Simulation summary

Within PBEsol, a Ga substitutional on Sn (Ga_Sn) in Cu₄ZnSn in F-43m, cubic (site fraction 1/4) is found to have a mean density of states in a window of roughly ±0.4 eV centred on EF of 0.323 states/eV per atom.
Within SevenNet-l3i5 (machine-learned potential), RbLiSnF6 in P312 is found to have a cell volume per atom of 17.6 Å³ per atom.
Within OFR2, a Ru substitutional on Nb (Ru_Nb) (site 2 of 2) in niobium diselenide in P6₃/mmc, hexagonal (site fraction 1/16) is found to have a mean density of states in a window of roughly ±0.4 eV centred on EF of 0.514 states/eV per atom.
Ga substituting for In in CuInSn in F-43m (25% Ga) was studied in AM05 (remark: doubtful), where its mean density of states in a window of roughly ±0.4 eV centred on EF equals 0.334 states/eV per atom.
A neutral Ti-site vacancy (V_Ti) in Mg₂TiGa in P4/mmm, tetragonal (supercell size: 32 atoms, reference: pure elements) was studied in r2SCAN, where its E_f equals 1.20 eV.
Within HSE06, Rb₂KVOF₅ in I4mm, tetragonal (remark: doubtful) is found to have a calculated widest DOS gap near the Fermi level EF of 4.165 eV.
A Nb substitutional on W (Nb_W) in WMoSe₂Te₂ in P-3m1, trigonal (site fraction 1/6) was studied in r²SCAN+rVV10, where its lattice parameter a equals 3.430 Å, its c lattice constant equals 27.24 Å, its average distance from the dopant site to its 6 nearest neighbors equals 2.598 Å and its change in average atomic volume equals 0.365 %.
Within HSE06, GaB4AsP3Sb in P1 is found to have an enthalpy of formation of -0.18 eV/atom.
Within PET-OMAD-S (machine-learned potential), a Sc substitutional on Ir (Sc_Ir) in L10 NbIr (site fraction 1/16) is found to have a substitution energy of 1.24 eV.
the (001) TiNb₄C₄ surface in I4/m, tetragonal (d_slab = 8.9 Å) was studied in r²SCAN+SOC (remark: doubtful), where its mean density of states in a window of roughly ±0.2 eV centred on EF equals 0.330 states/eV per atom.
A Hf substitutional on Ti (Hf_Ti) in Ti₂ZnN in P6₃/mmc, hexagonal (site fraction 1/16) was studied in r²SCAN+SOC, where its substitution energy equals 0.34 eV.
A Zr substitutional on W (Zr_W) (15-fold site) in pentatungsten trisilicide in C2/c, monoclinic (site fraction 1/20) was studied in HSE12s, where its mean density of states in a window of roughly ±0.4 eV centred on EF equals 0.393 states/eV per atom.
the (100) Zr₄NiGa surface in I422, tetragonal (d_slab = 13.3 Å) was studied in LDA, where its workfunction equals 3.37 eV.
the (0001) Mg₄PdZn₂ surface in R-3m, rhombohedral (d_slab = 21.6 Å) was studied in r2SCAN, where its mean density of states in a window of roughly ±0.2 eV centred on EF equals 0.332 states/eV per atom.
Within PBEsol, a neutral O interstitial (Oᵢ) in ordered GaP₀.₃₇₅As₀.₆₂₅ in R3m, rhombohedral (48-site supercell) is found to have a calculated widest DOS gap near the Fermi level EF of 0.818 eV and a calculated occupied-unoccupied gap of 0.818 eV.
AgCu3 in Imma was studied in HSE06, where its mean density of states in a window of roughly ±0.2 eV centred on EF equals 0.239 states/eV per atom.